First-principles data

cubic NiAl (Pm$\bar{3}$m, cubic), substitutional Li impurity at the Al site, element-rich limits at μ$_{i}$ = μ$_{i}$(pure element) or where a vacancy formation energy reaches zero, other compounds neglected by RPBE on r2SCAN geometries (remark: not checked against measurements) => solution energy (Ni-rich, Li from bulk Li) -0.35 eV, solution energy (Al-rich, Li from bulk Li) 0.69 eV